1. A15 Nb3Ge [Pm-3n]: PW91 highest zone-centre vibration of the computed cell 202.4 cm⁻¹
2. GeO6Si2 [C2, No. 5]: SevenNet-0 (machine-learned potential) highest zone-centre vibration of the computed cell 1084 cm⁻¹, energy of mixing from SiO2 and GeO2 in the P3221 structure 12.70 meV/atom